{"formula": "w-AlN", "case": "hafnium-vacancy pair (Hf_Al–V_N), charge 0, spin 1, about Cs symmetry, nucleus: N with 4 Al at 1.87 to 1.92 Å, 3.63 Å from the atom with the most spin, mean of 2 alike", "xc": "HSE06 hybrid DFT", "¹⁴N HFC principal value Aii (lowest in magnitude) [MHz]": 7.97, "intermediate-magnitude principal value of the ¹⁴N hyperfine tensor [MHz]": 8.00, "¹⁴N hyperfine A-tensor eigenvalue with the largest absolute value [MHz]": 11.7, "core spin-polarisation contribution to the ¹⁴N Fermi contact term [MHz]": -1.01}
{"formula": "Nb₂O₅ in non-crystalline form", "case": "reaction Nb-O + H2 → Nb-H + H-O of one molecule with one Nb-O bond, at one 2 Å bond picked as typical, with the attacked Nb bonded to 6 O, and the leaving O to 2 Nb at an angle of 163° to the bond, at the transition state", "xc": "r2SCAN+rVV10", "remark": "a learned potential made the glass; reducing the cations instead may be far more favourable; the attacked bond doesn't fully break; a higher saddle may lie on the way", "Bader atomic charge Q of the attacked niobium centre [e]": 2.73, "Bader charge on the leaving O atom [e]": -1.20, "Bader charge of the molecule's attacking hydrogen [e]": -0.39, "transferred-H Bader charge [e]": 0.52}
{"formula": "bare RuO2(110)", "case": "ordered monolayer of the alcohol C4H10O (R-OH → RO* + H*, R = butyl, H* on a surface anion), 3.4 molecules per nm², 2 per cell", "xc": "rev-vdW-DF2", "remark": "not checked against measurements; r2SCAN+rVV10's magnetism here may be an artefact; without spin, though the layer may be magnetic", "per-molecule reaction energy ΔEr (from the uncoated surface and gaseous reactant, ΔEr < 0 favorable) [eV]": -1.92, "reaction energy per unit area relative to the uncoated surface and gas-phase molecules (negative = favorable) [eV/nm²]": -6.5}
{"formula": "β-Si₃N₄(0001) (OH: 6.0 nm⁻², NH: 6.0 nm⁻²)", "case": "those unreacted O-H bonds that were held in place (5 per cell) around the step O-H* + Hf(NMe2)4 → O-Hf(NMe2)3* + HNMe2, 1.5 nm² cell", "xc": "finite-field PBEsol", "remark": "not checked against measurements; each bond is taken as a local mode", "total IR intensity of their stretching modes before the reaction step (electric field normal to the surface) [km/mol]": 86}
{"formula": "BH₃* → BH₂* + H* step on iridium(111) carrying 2.5 preadsorbed N,N'-dimethylacetamidinate (Me-amd) ligands per nm²", "case": "1.61 nm² cell, Me-amd: N,N'-dimethylacetamidinate", "xc": "harmonic transition-state theory on optB88-vdW//rev-vdW-DF2", "remark": "the same calculation in rev-vdW-DF2 missed its lab check on clean surfaces' barriers; no saddle was found on the path; further bonds break past the saddle", "200 °C forward rate constant, log10(k/s⁻¹)": 12.8, "300 °C forward rate constant, log10(k/s⁻¹)": 12.9, "400 °C forward rate constant, log10(k/s⁻¹)": 13.0, "log10 kb (s⁻¹ per site, unit coverages) at 300 °C": 13.1}
{"formula": "amorphous SiO2 with 4.1 OH per nm²", "case": "reaction O-H* + O-Mg(OH)* → (O)2Mg* + H2O (condensation; following O-H* + MgCp2 → O-Mg(C5H5)* + CpH and then O-Mg(C5H5)* + H2O → O-Mg(OH)* + CpH; the grafted Mg is bonded to one O and two OH of the surface), 1.45 nm² cell", "xc": "r2SCAN+rVV10", "remark": "one patch of a glass that a learned potential made; the starting surface has a lower form", "highest occupied level of the slab relative to the vacuum level after the reaction and removal of any gaseous product [eV]": -7.60, "post-reaction slab LUMO (vs. vacuum, any volatile product removed) [eV]": -1.87, "change in outward dipole moment per cell from the pre-reaction to the post-reaction surface (any gaseous product removed) [e Å]": -0.02}
{"formula": "Co substituting for Sc at the coincidence interface of Al₃Sc(111) with N-terminated TiN(111)", "case": "one solute atom per 0.87 nm², matched at 1:4 surface cells, rotated by 0°, TiN strained by -3.4% and -3.4%", "xc": "r2SCAN meta-GGA", "remark": "not checked against measurements; an idealized interface, with no sites tried inside the TiN; the solute relaxes over 1 Å off that site", "E_seg,min (from a substitutional site in bulk Al₃Sc, negative if bound) [eV]": -0.82}
{"formula": "monoclinic ZrO₂(1̄11) hydroxylated to 4.5 bridged OH groups/nm²", "case": "C atom (bonded to 3 H and C; one of 3 alike) of intact adsorbed dicobalt hexacarbonyl tert-butylacetylene, coverage 0.75 per nm²", "xc": "r2SCAN on r2SCAN+rVV10 geometries", "remark": "at best metastable, as a reacted form is lower", "Bader effective charge of carbon in the ground state [e]": -0.02, "spread of the C 1s initial-state shifts across like atoms (highest minus lowest) [eV]": 0.11}
{"formula": "gaseous In(acac)", "case": "name: (acetylacetonato)indium", "xc": "G0W0@ωB97X-D3(BJ)//ωB97X-D3(BJ)", "remark": "not checked against measurements", "IE of occupied level 2, numbered from the top with degenerate levels merged [eV]": 8.6, "IE of occupied level 3, numbered from the top with degenerate levels merged [eV]": 9.6, "IE of occupied level 4, numbered from the top with degenerate levels merged [eV]": 11.3, "IE of occupied level 5, numbered from the top with degenerate levels merged [eV]": 12.2, "IE of occupied level 6, numbered from the top with degenerate levels merged [eV]": 12.9, "IE of occupied level 7, numbered from the top with degenerate levels merged [eV]": 13.6}
{"formula": "hydroxylated wurtzite ZnO(0001), with 5.6 bridging OH per nm²", "case": "Si atom (bonded to H and 3 Cl, and to O of the surface) of intact adsorbed SiHCl3, coverage 0.92 per nm²", "xc": "HSE06 ΔSCF on r2SCAN+rVV10 geometries", "remark": "its lab check passed, but had no case like this; the slab has an unscreened polarization field; the slab's own field lowers the top's lines by roughly 0.2 eV against the substrate's; at best metastable, as a reacted form is lower; a bond of the surface opens", "Si 2p3/2 BE (vs. E_vac of the adsorbate-free surface, one-point calibration to experiment) [eV]": 106.25}
{"formula": "Si2H6 adsorbed on Si-terminated tetragonal MoSi2(112) precovered with 16.9 F per nm²", "case": "1.24 nm² cell", "xc": "RPBE//rev-vdW-DF2", "remark": "the same calculation in rev-vdW-DF2 missed its lab check on clean surfaces; the surface itself rearranges; the layer has a lower arrangement that the search missed; may include a further rebuilding of the surface", "Ead (negative = bound) [eV]": 0.16, "weakening of adsorption relative to the clean surface (positive if weaker) [eV]": -0.05}
{"formula": "amorphous phase of In-Ga-Zn-O with 2:3:1 cation stoichiometry", "case": "Zn atom (bonded to 4 O; 3.26 Å from the defect) at an O vacancy holding one H (charge +1; as H on metal; the missing O was bonded to 2 In and 1 Ga; nearest metals Ga at 1.9 Å, In at 1.9 Å, In at 2.5 Å, Ga at 2.9 Å and Zn at 3.0 Å)", "xc": "HSE06 on r2SCAN geometries", "remark": "such values missed their lab check; a learned potential made the glass; the sign means little, as η is near 1", "electric quadrupole interaction constant C_Q(⁶⁷Zn) [MHz]": 5.6}